DFT results

## hexagonal gold (P63/mmc)
r²SCAN+rVV10, quasi-harmonic to first order results
mean linear thermal expansion at 300 K by r2SCAN: 14.1 10⁻⁶/K
mean linear thermal expansion from 300 to 1000 K by r2SCAN: 14.5 10⁻⁶/K
mean Grüneisen parameter at 300 K by r2SCAN: 1.74
thermal pressure coefficient at 300 K by r2SCAN: 3.74 MPa/K
lab value: Au (Fm-3m): Grüneisen parameter = 2.97; Au (phase not stated): linear thermal expansion coefficient = 14.2 10⁻⁶/K (mean, mostly over 0-100 C)

## tetragonal NbCuSi (P4/nmm)
r²SCAN, quasi-harmonic to first order results
mean linear thermal expansion at 300 K by r2SCAN: 8.2 10⁻⁶/K
mean linear thermal expansion from 300 to 1000 K by r2SCAN: 8.9 10⁻⁶/K
mean Grüneisen parameter at 300 K by r2SCAN: 1.78
thermal pressure coefficient at 300 K by r2SCAN: 4.67 MPa/K
thermal expansion along a at 300 K by r2SCAN: 7.4 10⁻⁶/K
thermal expansion along b at 300 K by r2SCAN: 7.4 10⁻⁶/K

## orthorhombic Ti2GeSi3 (Pmma)
r²SCAN, quasi-harmonic to first order results
mean linear thermal expansion at 300 K by r2SCAN: 10.0 10⁻⁶/K
mean linear thermal expansion from 300 to 1000 K by r2SCAN: 11.0 10⁻⁶/K
mean Grüneisen parameter at 300 K by r2SCAN: 1.48
thermal pressure coefficient at 300 K by r2SCAN: 3.63 MPa/K

## rock-salt SrO (Fm-3m)
r²SCAN, quasi-harmonic to first order results
mean linear thermal expansion at 300 K by r2SCAN: 12.4 10⁻⁶/K
mean linear thermal expansion from 300 to 1000 K by r2SCAN: 13.3 10⁻⁶/K
mean Grüneisen parameter at 300 K by r2SCAN: 1.58
thermal pressure coefficient at 300 K by r2SCAN: 3.40 MPa/K
lab value: linear thermal expansion coefficient = 13.7 10⁻⁶/K (NaCl type, 273 to 573 K), Grüneisen parameter = 1.743 (rock salt, 298 K, thermodynamic, from expansion, bulk modulus and heat capacity)